Simulation summary

r2SCAN+rVV10 predicts that the reaction TiCl4 → TiCl3* + Cl* on amorphous TiO2 surface bearing 4.1 OH groups per nm² (slab cell with a surface area of 1.46 nm²) (remark: one patch of a glass that a learned potential made) has a length of the new Ti-O bond in the product of 1.88 Å and a length of the new Cl-Ti bond in the product of 2.28 Å.